We ran DFT-r2SCAN on tetragonal CaCu2Al9 [I41/amd] and found that its interband part of Im ε(ω) at a photon energy of 3 eV is 14 and its interband part of Im ε(ω) at a photon energy of 5 eV is 4.4.
When monoclinic Li3Cr2VO6 [C2/m] is calculated with r2SCAN+U shifted to the HSE06 gap, the refractive index n at 37° from [100] (λ = 589 nm) is 1.95, the RI at 589 nm (52° from the c axis) is 2.12 and the refractive index at 589 nm for light polarized along b is 2.26.
We ran DFT-r2SCAN on tetragonal YMg4Pt15 [P4/mmm] and found that its electronic density of states at the Fermi level N(EF) is 0.91 per eV per atom.
When triclinic Zr6IrN [P-1] is calculated with DFT-r2SCAN, the enthalpy of formation is -0.7 eV per atom.
When monoclinic gadolinium niobate [P2/c] is calculated with DFT-r2SCAN, the C46 is -5.9 GPa.
When monoclinic BaInGe2S6 [C2/c] is calculated with r2SCAN+rVV10, the electronic density of states at the Fermi level N(EF) is 0.14 per eV per atom.
When orthorhombic Au8Zn3Ga2 [Cmmm] is calculated with DFT-r2SCAN, the average interband ε₂ between 800 and 2500 nm is 54.
We ran DFT-r2SCAN on the 193Ir Mössbauer spectrum of CoIr5Ga4 [P4/mmm] and found that its mean isomer shift δ with respect to metallic iridium is -1.06 mm/s.
We ran DFT-r2SCAN on orthorhombic ScCuGe2 [Cmcm] and found that its reflectivity for light of wavelength 450 nm is 56 %, its reflectivity for light of wavelength 550 nm is 61 %, its reflectivity for light of wavelength 633 nm is 61 % and its reflectivity for light of wavelength 650 nm is 61 %.
We ran DFT-r2SCAN on PdCu2Au [Fm-3m] and found that its orbital-resolved DOS at EF for Pd 4d (eV⁻¹ per Pd atom) is 0.27, its orbital-resolved DOS at EF for Cu 3d (eV⁻¹ per Cu atom) is 0.094 and its orbital-resolved DOS at EF for Au 5d (eV⁻¹ per Au atom) is 0.076.
When monoclinic PtCu2Sn8 [C2/m] is calculated with DFT-r2SCAN, the ωp is 4.12 eV, the √⟨v_F²⟩ is 7.19 ×10⁵ m/s, the ρλ is 22.0 ×10⁻¹⁶ Ω m², the plasma frequency along the direction where it is lowest is 3.75 eV, the maximum plasma frequency is 4.72 eV and the resistivity–mean free path product along the best axis is 17.8 ×10⁻¹⁶ Ω m².
When tetragonal La2MgAu4Ga3 [P-4m2] is calculated with DFT-r2SCAN, the width of the energy range where the principal components of Re ε differ in sign is 0.00 eV and the average interband ε₂ between 800 and 2500 nm is 34.